Calculated properties

| compound | space group | system | functional | remark | result |
|---|---|---|---|---|---|
| monoclinic zirconium(IV) oxide | - | chlorine–silicon complex (ClO–SiZr), charge 0, spin 1/2, on the O site with 3 Zr at a mean 2.09 Å, about C1 symmetry, nucleus: Zr with 7 O at 2.05 to 2.32 Å, 5.65 Å from the atom with the most spin | DD-PBE0 on HSE06 geometries | hardly checked against measurements for such a metal; this charge is never the stable one; much of the isotropic part may be the PAW potential's error; the isotropic part is numerically unsure by about 3 MHz; the orbital term is left out, and may be large; the isotropic part lacks core polarization | ⁹¹Zr isotropic hyperfine coupling constant -6.63 MHz |
| α-cristobalite SiO2(101) with a single-silanol density of 4.9 nm⁻² | - | band of the skeletal bend at CH bonded to two C and Hf (mixed with the skeletal bend at C bonded to three C and Hf; Hf-C stretch of C bonded to three C and Hf; the 3rd highest in wavenumber of 3 such; 2 modes per cell) at the reacting site after the step O-H* + Hf(MeCp)2Me(OMe) → O-Hf(MeCp)2Me* + MeOH, 1.6 nm² surface cell | r²SCAN+rVV10 | such values missed their lab check in r2SCAN+rVV10; the product may have lower forms | intensity-weighted ⟨ν̃_harm⟩ 361 cm^-1; harmonic wavenumber after deuteration (H → D) 332 cm^-1 |
| ordered In0.5Ga0.5As | - | indium recoil atom, CuAu-ordered zinc blende, PKA bonded to 4 As, 144-atom supercell, 0 K, recoil ≈3° off [001], 50° from the nearest bond direction, impact parameter 2.0 Å to the As atom 1.7 Å ahead, single trajectory at E_PKA = 18.8 eV | PBEsol on r²SCAN geometries | not checked against measurements | maximum potential energy along the trajectory relative to the perfect crystal 12.18 eV |
| Si(GeH3)2(OH)-GeH3 + OH⁻ + N(CH3)4⁺ in water, first intermediate of Si-Ge bond cleavage (cluster model of SiGe) | - | 3 further explicit waters, etchant at 1 mol/L, its parts already together, associative path; at this point: adduct | B3LYP-D4/C-PCM | - | length of the Si–Ge bond to the leaving group 2.415 angstrom |
| PSG with a 1:8 P:Si atomic ratio (modeled as Si32P4O74) | - | reaction P=O + H2 → P(H)-OH of one molecule with one P=O bond, at one 1.45 Å bond picked for a low transition state, with the attacked P bonded to 4 O, and the double bond's O to 1 P, before the molecule comes | r²SCAN+rVV10 | the glass is a bond-switching model | Bader charge on P at the site of attack 3.78 e; double-bond O Bader charge -1.47 e |
| Ca-Ge codoped zincblende GaN with 4.17% and 4.17% of the cations replaced, respectively | - | zero stress, one Ga44Ca2Ge2N48 special quasirandom structure (SQS) | r²SCAN+rVV10 | - | Bader charge of Ga (average) 1.65 e; Bader charge of Ge (average) 2.05 e; Bader charge of Ca (average) 1.42 e; Bader charge of N (average) -1.66 e |
| Al7BN8 | Cm | vanadium (V, which isn't a vacancy) on B's site, an ordered alloy | DD-RSH-CAM | this method missed its lab check on levels | luminescence band width at 300 K for capture of an electron by the defect with charge +1 0.74 eV |
| Ge(100)-(2×1):H,OH (one of each per dimer, OH at the same end of every dimer in a row) | - | band of the O-H stretch of OH bonded to Ge (one mode per cell) at the reacting site after the step O-H* + HfCl4 → O-HfCl3* + HCl, 1.3 nm² surface cell | DFT (PBEsol) | not checked against measurements; the product may have lower forms; rough, from few k-points | IIR per cell (in-plane, x + y) 3.6 km/mol |
| rutile (titanium(IV) oxide) | - | iridium substituting for titanium (IrTi), net spin moment: 1 μB for charge 0, 0 μB for charge -1 | r²SCAN + one-dimensional multiphonon theory with HSE06 coupling | depends on the cell's size; depends on where the coupling is taken; such values missed their lab check badly, and real capture can be far faster | σn(T = 300 K) for direct multiphonon capture of an electron at a defect of charge 0 5.5e-18 cm² |
| gaseous BiS | - | name: bismuth monosulfide | binary-encounter-Bethe (BEB) theory on G0W0 levels//ωB97X-D3(BJ) | not checked against measurements | total EI cross section (50 eV) 9.94 Å²; total EI cross section (70 eV) 9.56 Å²; total EI cross section (100 eV) 8.57 Å²; total EI cross section (200 eV) 6.07 Å²; total EI cross section (500 eV) 3.26 Å²; total EI cross section (1000 eV) 1.91 Å² |
| dissociation of adsorbed NH2NH into adsorbed NH2N and H on Pt(111) | - | - | optB88-vdW//rev-vdW-DF2 | not checked against measurements | ΔEr (each adsorbed species calculated separately) 0.16 eV |
| gaseous GaMe(NMe2) | - | name: (dimethylamido)(methyl)gallium | binary-encounter-Bethe (BEB) theory on G0W0 levels//ωB97X-D3(BJ) | not checked against measurements | total EI cross section (50 eV) 14.8 Å²; total EI cross section (70 eV) 15.5 Å²; total EI cross section (100 eV) 15.1 Å²; total EI cross section (200 eV) 12.1 Å²; total EI cross section (500 eV) 7.26 Å²; total EI cross section (1000 eV) 4.50 Å² |
| SiO2 on Si(001) with in-plane εxx = εyy = +1.5% (tensile) | - | Si atom (bonded to 3 Si at 2.36 to 2.49 Å; 2.1 Å from the defect's centre; 8.6 Å into the Si from the interface) at a Si vacancy (charge 0; 7.6 Å into the Si from the interface) in a stack | r²SCAN ΔSCF on HSE06 geometries | atoms' shifts narrowly missed their lab check; one small model of the interface; the frozen core made Si's shifts 12% too large in test molecules | Si 2p core-level binding-energy shift ΔEB from the average peak position inside the pristine silicon -0.04 eV |
| WS2 | - | recoiling S atom, 2H polytype, bonded to 3 W, 150-atom cell at 0 K, at r2SCAN+rVV10's lattice, kicked about 3° off [0001], 47° from pointing at a bonded neighbour, on a line that passes 0.2 Å from the S atom 3.1 Å ahead, one trajectory after a recoil of 35.7 eV | r²SCAN molecular dynamics | may be off, as a trajectory didn't conserve energy well | time of maximum potential energy 153.7 fs; distance between the recoiling atom and its original site at the time of maximum PE 2.06 angstrom; shortest S-S interatomic distance in the supercell during the trajectory 1.48 angstrom; minimum S–W distance reached in the cell 1.70 angstrom; shortest W-W interatomic distance in the supercell during the trajectory 2.13 angstrom |
| bare Mo(110) | - | band of the bend of CH bonded to two C and two Mo (mixed with the C-C stretch of CH bonded to two C and Mo; C-C stretch of CH bonded to two C and two Mo; the 2nd highest in wavenumber of 7 such; one mode per cell) at the reacting site after the step RuCp2 → Ru(C5H5)* + C5H5*, 1.1 nm² cell | rev-vdW-DF2 | such values missed their lab check in r2SCAN+rVV10; the product may have lower forms | harmonic vibrational frequency 1258 cm^-1 |
| amorphous In-Zn-O with In:Zn = 1:3 | - | Zn atom (neighbours O at 1.97, 1.98 and 2.12 Å; H at 1.63 Å; nearest metal Zn at 2.93 Å; 1.63 Å from the defect) at interstitial H (charge -1; as H on metal; nearest metals Zn at 1.6 Å, Zn at 1.7 Å, Zn at 2.8 Å, Zn at 3.1 Å and Zn at 3.2 Å) | HSE06 on r²SCAN geometries | such values missed their lab check; a learned potential made the glass; usually not the lowest form at this charge; includes a lasting rearrangement of the glass | electric quadrupole interaction constant C_Q(⁶⁷Zn) 12.4 MHz; asymmetry ηQ of the quadrupole coupling tensor 0.32 |
| the reaction cyclo[CH(SiCl3)CHCHCHCH]* → cyclo[CH(SiCl2)CHCHCHCH]* + Cl* on Si-terminated ZrSi2(021) (axes c < a < b) | - | - | r²SCAN+rVV10//rev-vdW-DF2 | not checked against measurements | ΔEr (each adsorbed species calculated separately) -0.76 eV |
| corundum (aluminum(III) oxide) | - | ruthenium interstitial defect (Ru(i)), charge +1, spin 1/2, about Ci symmetry, nucleus: Al with 6 O at 1.84 to 1.97 Å, 3.67 Å from the atom with the most spin, mean of 2 alike | HSE06 hybrid DFT | the sign means little, as η is near 1 | ²⁷Al quadrupolar coupling constant -2.44 MHz; asymmetry of the EFG tensor 0.90 |
| fourth intermediate in the aqueous cleavage of the Si-N bond of Si(NH2)2(OH)-NHSiH3 (a cluster model of silicon nitride) by acid hydrolysis with H3O⁺ | - | 2 further explicit waters, etchant at 1 mol/L, associative path; at this point: adduct | ωB97M-V/SMD//B3LYP-D4 | - | Wiberg bond order between the central Si and the leaving N 0.42; IAO net charge q(Si) of the central atom 1.78 e; IAO-derived partial atomic charge on the N being displaced -0.92 e |
| InP (F-43m) with N on 1.56% of the P sites (3.1×10²⁰ cm⁻³) | - | periodic array of neutral dopants, at the undoped r2SCAN+rVV10 lattice, no spin-orbit coupling | TASK on r²SCAN geometries | not checked against measurements | computed undoped band-gap energy Eg0 1.835 eV; computed eigenvalue gap between occupied and empty bands of the doped system on the k-mesh used 1.437 eV |
| HfO2 | Pca21 | Si on Hf's site next to Ti on Hf's site, charge -3, spin 3/2, about C1 symmetry, nucleus: O with 1 Si at 1.68 Å and 2 Hf at 2.17 to 2.22 Å, 3.65 Å from the atom with the most spin | PBEsol on HSE06 geometries | a state with opposed spins is lower; the ground state is unsure; the electron may be partly the host's own; the sign means little, as η is near 1 | quadrupolar coupling constant χ of oxygen-17 2.88 MHz |
| cyclo[CH2CH2CH2CH2CH2CH2CH2CH2] adsorbed on Al/Cu-terminated η2-CuAl(001) (axes b < c < a) | - | - | optB88-vdW//rev-vdW-DF2 | the same calculation in rev-vdW-DF2 missed its lab check on binding energies | harmonic Gibbs free energy of adsorption at 10 Pa and 200 °C 0.49 eV; harmonic Gibbs free energy of adsorption at 10 Pa and 300 °C 0.74 eV; harmonic Gibbs free energy of adsorption at 10 Pa and 400 °C 0.98 eV |
| α-AlF3(01-12) carrying one AlF3 adspecies | - | reaction Al(CH3CN)* + CH3CN(g) → Al(CH3CN)2* at the added Al atom (originally bonded to 5 F), 1.92 nm² supercell | RPBE//r²SCAN+rVV10 | not checked against measurements; a state may be metastable | reaction energy of ligand uptake -0.99 eV |
| 4H-carborundum | - | magnesium–oxygen complex (MgSi–OC), 4H polytype, charge -1, spin 1/2, on the hexagonal site of C and the quasi-cubic site of Si, about Cs symmetry, nucleus: Si with 4 C at 1.88 to 1.90 Å, 2.72 Å from the atom with the most spin, mean of 2 alike | r²SCAN on HSE06 geometries | - | site spin magnetisation (Voronoi-cell integration) 0.054 electrons |